| Formula | Space group | Case | Method | Remark | Substitution energy [eV] |
|---|---|---|---|---|---|
| monoclinic Mo$_{3}$Al$_{8}$ | C2/m | Zn at the Al position (Zn$_{Al}$) (site 4 of 4), 1/24 substitution | DFT-LDA | doubtful: it includes the strain energy of another functional's geometry | 0.53 |
| monoclinic Cs$_{2}$In$_{2}$As$_{2}$O | C2/m | Te at the As position (Te$_{As}$), 1/8 substitution | N12 | doubtful: it includes the strain energy of another functional's geometry | -0.04 |
| orthorhombic BaGa$_{4}$O$_{7}$ | Pmn2$_{1}$ | Zn at the Ga position (Zn$_{Ga}$) (site 2 of 2), 1/16 substitution | r2SCAN meta-GGA | - | 3.34 |
| kesterite CZTS | - | Bi at the Zn position (Bi$_{Zn}$), 1/4 substitution | PET-OMat-S (machine-learned potential) | - | 2.25 |
| triclinic Zr$_{2}$TaSe$_{6}$ | P$\bar{1}$ | Br at the Se position (Br$_{Se}$) (next to 2 Ta and 1 Zr), 1/24 substitution | r2SCAN+D3(BJ) | - | -0.54 |
| monoclinic ruthenium(IV) oxide (RuO$_{2}$) | C2/m | N at the O position (N$_{O}$) (site 1 of 3), 1/24 substitution | DFT (PBEsol) | - | 2.08 |
| L12 Fe$_{3}$Pt | - | Cr at the Pt position (Cr$_{Pt}$), 1/8 substitution | BEEF-vdW | doubtful | 0.97 |
| cubic Pd$_{6}$Cu$_{2}$B | Fm$\bar{3}$m | Li at the Pd position (Li$_{Pd}$), 1/24 substitution | r2SCAN+rVV10 | doubtful | -0.29 |
| hexagonal Mg$_{5}$Ni | P$\bar{6}$2m | Co at the Ni position (Co$_{Ni}$), 1/6 substitution | PET-OMat-S (machine-learned potential) | - | 0.74 |
| triclinic SnTiO$_{3}$ | P$\bar{1}$ | Ga at the Sn position (Ga$_{Sn}$), 1/6 substitution | PET-OMat-S (machine-learned potential) | - | 0.77 |
| SrSc2O4 | Fd-3m | Cd substituting for Sc, 1 in 8 | DFT (PBEsol) | - | 7.87 |
| CsCl-type RhIn | - | Bi at the Rh position (Bi$_{Rh}$), 1/16 substitution | r2SCAN meta-GGA | - | 4.12 |
| orthorhombic SrAg$_{2}$GeS$_{4}$ | I222 | Cu at the Ag position (Cu$_{Ag}$), 1/8 substitution | r2SCAN meta-GGA | - | -0.02 |
| tetragonal ZrNi$_{5}$Si | P4/mmm | Pt at the Ni position (Pt$_{Ni}$) (12-fold site), 1/20 substitution | MACE-MPA-0 (machine-learned potential) | - | -0.93 |
| cubic Y$_{2}$PdGa | Fm$\bar{3}$m | Hf at the Y position (Hf$_{Y}$), 1/16 substitution | MACE-MPA-0 (machine-learned potential) | - | 0.52 |
| rhombohedral TaWMoP$_{3}$ | R3 | vanadium at the Ta position, 1/4 substitution | r2SCAN meta-GGA | - | 0.07 |
| monoclinic PtPd$_{3}$P | C2/m | Ag at the Pt position (Ag$_{Pt}$), 1/6 substitution | DFT (PBEsol) | - | 0.54 |
| V2Al3 | P4/m | In substituting for Al (next to 6 Al and 6 V), 1 in 18 | DFT (PBEsol) | - | 0.99 |
| orthorhombic SrCaHgP$_{2}$ | Cmc2$_{1}$ | Na at the Sr position (Na$_{Sr}$), 1/6 substitution | MACE-MPA-0 (machine-learned potential) | - | 1.71 |
| L10 AuCu | P4/mmm | Ti at the Cu position (Ti$_{Cu}$), 1/16 substitution | BEEF-vdW | - | -0.57 |
| monoclinic Cd$_{5}$Se$_{3}$Te$_{2}$ | Cm | As at the Te position (As$_{Te}$) (site 1 of 2), 1/6 substitution | PET-OMat-S (machine-learned potential) | - | 1.24 |
| beta-NaFeO2-type zinc germanium nitride | - | Ag at the Zn position (Ag$_{Zn}$), 1/8 substitution | r2SCAN meta-GGA | - | 3.80 |
| Sn8Ge7Si | P1 | Pb substituting for Sn (site 3 of 8), 1 in 16 | HSE06 hybrid DFT | doubtful: it includes the strain energy of another functional's geometry | 0.51 |
| LaAsO4 | I41/a | P substituting for As, 1 in 10 | PET-OMat-S (machine-learned potential) | - | -3.59 |